Computed values

Ti$_4$AuAg in Cmmm, orthorhombic
functional: HSE
calculated band gap E$_g$: 0.0 eV

Ag$_2$RuBr$_6$ in R$\bar{3}$, rhombohedral
functional: r2SCAN+rVV10
remark: without LO-TO splitting
maximum zone-center phonon frequency (no LO-TO splitting): 222 cm-1

Fe4Co5 in I4/mmm
functional: r²SCAN
remark: doubtful: it relaxed to a cell whose proportions differ from the given one's by over 8%
net magnetization: 2.3 μB/atom

ordered Mo$_{0.75}$W$_{0.25}$O$_3$ in Cm, monoclinic, (001) biaxial strain, ε$_∥$ = +2.4%, ε$_⊥$ = 0
functional: r²SCAN
mean distance to the closest neighbouring atom: 1.758 Å
shortest Mo–neighbor distance in the first coordination shell: 1.737 Å
longest Mo–neighbour distance in the first coordination sphere: 1.777 Å

Pb$_2$Sn$_2$Se$_2$STe in Pmmm, orthorhombic
functional: GGA-PBEsol
maximum zone-centre vibrational frequency of the computational cell: 151.4 cm-1

AuGaTeSe in I2$_1$2$_1$2$_1$, orthorhombic
functional: optB88-vdW
maximum zone-centre vibrational frequency of the computational cell: 196.0 cm-1

Zr3C2P in P63/mmc
functional: GGA-PBEsol
volume: 14 A^3/atom

Sb$_2$InGaS$_6$ in R3, rhombohedral
functional: GGA-PBEsol
remark: doubtful: the cell and its end members may not have kept one structure
E$_{mix}$ (ref. SbInS$_3$ and SbGaS$_3$, both R3c): 4.227 meV per atom

AgMgBO$_3$ in P$\bar{1}$, triclinic
functional: GGA-PBEsol
m$_e$*: 0.50 mₑ

rhombohedral barium metatitanate in R3m, rhombohedral, -1.6% (11$\bar{2}$0) biaxial strain
functional: r²SCAN
relative change in the (11$\bar{2}$0) interplanar spacing: 0.720 %

MgGeAs$_2$ (magnesium germanium diarsenide) in Pna2$_1$, orthorhombic
functional: vdW-DF-cx
calculated direct gap E$_g$,dir: 0.634 eV

Sc2Se3 in Immm, +1% uniaxial strain along [010]
functional: r²SCAN
volume: 25 A^3/atom

KYRuH$_6$ in F$\bar{4}$3m, cubic
functional: revTPSS
calculated direct gap E$_g$,dir: 2.527 eV

BaV$_2$F$_6$ in P$\bar{3}$1m, trigonal
functional: SevenNet-l3i5 (machine-learned potential)
remark: not the ground state
G$_{VRH}$: 19.58 GPa
VRH-averaged elastic modulus E: 53.11 GPa
elastic stiffness constant C$_{11}$: 83.42 GPa
elastic stiffness constant C$_{12}$: 49.22 GPa
elastic stiffness constant C$_{13}$: 50.72 GPa
elastic stiffness constant C$_{33}$: 85.65 GPa

CsRbCa2AsSb in P4mm
functional: r²SCAN
⟨ε$_∞$⟩: 5.424
directionally averaged long-wavelength refractive index: 2.329
optical anisotropy Δn (n$_e$ − n$_o$): -0.101

TiNb$_2$C$_2$ in Immm, orthorhombic
functional: HSEsol+SOC
calculated band gap E$_g$: 0.0 eV